Calculated properties

With r2SCAN+rVV10, we obtain for monoclinic Nb18Sb11HTe31 [Cm] (without spin polarization) a formation energy per atom of -0.47 eV atom⁻¹.

With r2SCAN, we obtain for monoclinic Cu7Se4 [C2/m] a formation energy per atom of -0.14 eV atom⁻¹.

Calculations on the (001) surface of orthorhombic MnAuHg [Amm2] with r2SCAN yield a surface energy γ of 0.53 J/m^2.

Calculations on rhombohedral MgCd7Zn24Te31S [R3m] with HSEsol yield a mass per unit volume of 5.69 g/cm³ and a formation energy ΔE_cp relative to the most competing phases of 21 meV atom⁻¹.

With r2SCAN+rVV10, we obtain for monoclinic La3ZnAlSeS6 [P21] a K_0 of 64 GPa.

With PBEsol, we obtain for monoclinic Cs2Ir2Pt2GeSiAs2 [C2] a mass per unit volume of 9.13 g/cm³, a formation energy ΔE_cp relative to the most competing phases of 81 meV atom⁻¹ and a D(E_F) of 0.27 per eV per atom.

With r2SCAN, we obtain for trigonal NiPd2Sn6 [P-3m1] a mass per unit volume of 8.31 g/cm³, a formation energy ΔE_cp relative to the most competing phases of 9 meV atom⁻¹, an atomisation energy per atom of 3.86 eV atom⁻¹ and a D(E_F) of 0.37 per eV per atom.

Calculations on the (21-31) surface of hexagonal PaTc3B2 [P6/mmm] with r2SCAN yield a surface energy γ of 2.18 J/m^2.

Calculations on α-NaAlO2 [R-3m] with an optimally tuned hybrid yield a calculated bandgap energy of 8.73 eV.

Calculations on rhombohedral Hf5Ta3N12 [R-3] with r2SCAN yield a net magnetic moment μ of 0.00 μB per atom.

With r2SCAN, we obtain for Bi4UNb10TcO36 [P-1] (remark: the magnetic order is undecided) a net magnetic moment μ of 0.06 μB per atom.

With QSGW, we obtain for rhombohedral Y2Te2Se [R-3m] an E_g^dir (QSGW) of 2.28 eV.